First-principles data

| Crystal | Symmetry | System | Method | Result |
|---|---|---|---|---|
| Sc6CoNi3Zn2 | I4mm, tetragonal | (001) in-plane biaxial strain of +0.8% | TM | electronic DOS in a window of about ±0.4 eV centered on the Fermi energy 0.689 states/eV per atom |
| TiIr2Cu | P4/mmm, tetragonal | - | r2SCAN | cell volume per atom 13.7 Å³ per atom |